First-principles data

Compound, Space group, System, Functional, Remark, Result
cubic RuNiAl2, Fm-3m, "Si-on-Al substitution (SiAl), 1 out of 16", r2SCAN, -, average DOS within approximately ±0.4 eV of the Fermi level 0.376 states/eV per atom
monoclinic ordered SnSi1.5Ge1.5C, Cm, "In-on-Sn substitution (InSn) (3-fold site), 1 out of 6", RPBE, -, average DOS within approximately ±0.4 eV of the Fermi level 0.130 states/eV per atom
monoclinic TaWMoAsP2, Cm, -, PBE, -, average DOS within approximately ±0.4 eV of the Fermi level 0.431 states/eV per atom; mixing energy relative to TaWMoP3 and TaWMoAs3 in the Amm2 structure 20.56 meV per atom
monoclinic Ru4PdNi3Si4, Pm, "neutral Si monovacancy (VSi) (next to 6 Ni, 1 Pd and 2 Ru), 24 atoms per supercell", rev-vdW-DF2, -, average DOS within approximately ±0.4 eV of the Fermi level 0.873 states/eV per atom
B2 CuPd, -, "Li-on-Cu substitution (LiCu), 1 out of 16", PBEsol, doubtful, average DOS within approximately ±0.4 eV of the Fermi level 0.640 states/eV per atom
cubic HgReO3, Pm-3m, -, WC, -, average DOS within approximately ±0.4 eV of the Fermi level 0.544 states/eV per atom
WMo2SnTe8, Pm, "P substituting for Te (site 8 of 8), 1 in 16", vdW-DF-C09, -, average DOS within approximately ±0.4 eV of the Fermi level 0.473 states/eV per atom
tetragonal WGeSi, I4mm, -, PBE, -, average DOS within approximately ±0.4 eV of the Fermi level 0.209 states/eV per atom
orthorhombic Hf3ZnN, Cmcm, -, AM05, -, average DOS within approximately ±0.4 eV of the Fermi level 0.598 states/eV per atom
orthorhombic FeNiB2, Amm2, "neutral B monovacancy (VB) (site 2 of 2), 24 atoms per supercell", PBEsol, -, average DOS within approximately ±0.4 eV of the Fermi level 0.496 states/eV per atom; spin polarisation near the Fermi level -13.73 %; total spin magnetic moment of the cell 4.605 Bohr magnetons; largest local spin magnetic moment μ_spin 1.165 Bohr magnetons
tetragonal ordered Ta0.5Nb0.5Ru3, P4/mmm, -, rev-vdW-DF2, -, average DOS within approximately ±0.4 eV of the Fermi level 1.052 states/eV per atom
rhombohedral Ti2Al5, R-3m, "Si-on-Al substitution (SiAl) (site 1 of 3), 5% Si-doped", TPSS, -, average DOS within approximately ±0.4 eV of the Fermi level 0.636 states/eV per atom
delta-AuSn, -, "Cu-on-Au substitution (CuAu), 25% Cu-doped", LDA, -, average DOS within approximately ±0.4 eV of the Fermi level 0.338 states/eV per atom
monoclinic Ge5Si2C5, Pm, -, PBE+D3(BJ), -, average DOS within approximately ±0.4 eV of the Fermi level 0.062 states/eV per atom
trigonal PdTeSe, P3m1, -, PBE, -, average DOS within approximately ±0.4 eV of the Fermi level 0.473 states/eV per atom
trigonal InAlNSb, P3m1, "neutral Sb monovacancy (VSb), 36 atoms per supercell", PBE, -, average DOS within approximately ±0.4 eV of the Fermi level 0.198 states/eV per atom